Calculated properties

[HSE06+BSE] La2BiAlO6 (I4/m): R(589 nm) = 15.90 %, n at 589 nm = 2.326
[DFT-r2SCAN] tetragonal ZrNH (#93): crystal density = 5.273 g/cm^3, average distance from each atom to its closest neighbor = 2.173 Å, unit-cell parameter a = 5.136 Å, c-axis length = 5.074 Å
[DFT-PBEsol] tetragonal Sc₂RuAu (#131) (remark: doubtful): ΔE vs. Fm-3m order = -39.00 meV per atom
[DFT-HSE06] HfZrTi2Se8, sheet, +0.5% uniaxial strain in its plane, at right angles to a shortest lattice vector: electron affinity χ = 5.17 eV
[DFT-PBEsol] LaAu2AgGa2 (P-3m1): volume per atom = 20.0 Å^3/atom
[DFT-r2SCAN] C7H4NiO2S7 (C2/c), at 4 GPa: me* = 2.25 m0
[SevenNet-l3i5 (machine-learned potential)] rhombohedral Ta₇W (#166): elastic stiffness c44 = 33.72 GPa, Poisson's ratio (Voigt–Reuss–Hill average) = 0.441, isotropic aggregate VP = 3.814 km s⁻¹, polycrystalline transverse sound velocity = 1.238 km s⁻¹, Debye temperature from elastic wave velocities = 159.9 K
[DFT-r2SCAN] orthorhombic ZrAu₃ (#59), -1.5% biaxial strain parallel to (010): DOS within ~0.2 eV of EF = 0.470 states/eV per atom, strain energy = 4.849 meV per atom, average in-plane stress (tensile positive) = -2.749 GPa